Task: estimate the r2SCAN result for K₂NiSb₂ (space group Cmcm, No. 63).
Answer: density 3.77 g/cm³, energy above competing phases 136 meV/atom, cohesive energy 2.62 eV/atom and states at Fermi level 0.54 per eV per atom

Task: estimate the r2SCANh result for calcium metatantalate (CaTa₂O₆) (space group R3, No. 146).
Answer: formation energy -3.22 eV per atom

Q: What does r2SCAN+U give for Cr₂GeO₅ (space group C2/c, No. 15)?
A: The volume is 9.8 Å³ per atom.

Task: estimate the the RPA on formation and cohesion (on PBE's orbitals) result for hexagonal vanadium diboride.
Answer: formation energy by the RPA -0.72 eV per atom and cohesive energy by the RPA 6.10 eV per atom
When it is measured, the formation enthalpy is -203.9 kJ/mol (hexagonal) and the cohesive energy is 438.2 kcal/mol (derived from the formation enthalpy).

Task: estimate the PBE result for Bi₂ClErO₄ (space group P4/mmm, No. 123).
Answer: density 8.33 g/cm³ and energy above competing phases -55 meV/atom

Task: estimate the r2SCAN result for Sc2TiO5 (space group Cmcm).
Answer: bulk modulus 176 GPa

Task: estimate the r2SCAN result for CoGeLa (space group P4/nmm, No. 129).
Answer: density 7.08 g/cm³, energy above competing phases 37 meV/atom, cohesive energy 4.78 eV/atom and states at Fermi level 0.44 per eV per atom

Task: estimate the r2SCAN result for CrCsO₄Rb (space group C2/m, No. 12).
Answer: formation energy -2.13 eV per atom

Task: estimate the r2SCAN result for YScCu2Al (space group P42/mnm).
Answer: magnetic moment 0.00 μB per atom

Task: estimate the HSE06 result for F₆RbV (space group R3̄m, No. 166).
Answer: theoretical least direct gap 4.97 eV

Q: What does r2SCAN give for Mg2VO4 (space group Imma)?
A: The largest atomic moment is 0.76 μB, the magnetisation is 0.00 T and the lead of parallel spins over the best other order is -14.2 meV per magnetic atom.

Task: estimate the r2SCAN+U result for BMnO₃ (space group R3̄, No. 148).
Answer: shear modulus 82 GPa and Young's modulus 210 GPa

Task: estimate the r2SCAN result for Al₆Ca₂Na (space group P3̄m1, No. 164).
Answer: formation energy -0.23 eV per atom

Task: estimate the r2SCAN+rVV10 result for ClLuS (space group P6₃mc, No. 186).
Answer: formation energy -2.38 eV per atom

Task: estimate the r2SCAN result for Sc2ZrRhC4 (space group Immm) (no spin).
Answer: formation energy -0.59 eV per atom

Q: What does r2SCAN give for BeEuF₇Y (space group R3, No. 146)?
A: The formation energy is -3.92 eV per atom.

Q: What does r2SCAN+U give for barium cerium niobate (Ba₂CeNbO₆) (space group C2/m, No. 12) (remark: the magnetic order is undecided)?
A: The largest atomic moment is 0.93 μB, the magnetisation is 0.07 T and the lead of parallel spins over the best other order is 0.0 meV per magnetic atom.

Task: estimate the r2SCAN+rVV10 result for CdHgSe₂ (space group P3₂21, No. 154).
Answer: volume 25.6 Å³ per atom

Task: estimate the r2SCAN result for ScTaOs2 (space group Fm-3m).
Answer: formation energy -0.61 eV per atom

Task: estimate the r2SCAN result for B₆CeFeW (space group Imm2, No. 44) (non-spin-polarized).
Answer: density 8.48 g/cm³, cohesive energy 6.46 eV/atom and states at Fermi level 0.273 per eV per atom

Q: What does r2SCAN give for AuS₂V (space group R3̄m, No. 166) (non-spin-polarized)?
A: The formation energy is -0.73 eV per atom.

Q: What does r2SCAN give for BaHgS₄Sn (space group Ama2, No. 40)?
A: The magnetic moment is 0.00 μB per atom.

Q: What does r2SCAN+rVV10 give for HfMnTe₃ (space group R3̄, No. 148)?
A: The volume is 28.7 Å³ per atom.

Q: What does r2SCAN+rVV10 give for Cs2AgBSe4 (space group Pc)?
A: The formation energy is -0.71 eV per atom.